{"formula": "ZrCo3B2", "sg": "P6/mmm", "case": "Ga substituting for B, 1 in 12", "xc": "OFR2", "remark": "doubtful: it includes the strain energy of another functional's geometry", "substitution energy [eV]": 1.05}
{"formula": "ZrSnPtS₆", "sg": "#156", "case": "Ta incorporated on the Zr sublattice (TaZr), 1 in 4", "xc": "LDA", "remark": "doubtful: it includes the strain energy of another functional's geometry", "substitution energy [eV]": 1.74}
{"formula": "AgCu₂PS₄", "sg": "#31", "case": "Au incorporated on the P sublattice (AuP), 1 in 4", "xc": "r2SCAN", "substitution energy [eV]": 2.82}
{"formula": "TaCo2", "sg": "Fd-3m", "case": "Na substituting for Co, 1 in 16", "xc": "r2SCAN", "remark": "doubtful: it includes the strain energy of another functional's geometry", "substitution energy [eV]": 4.09}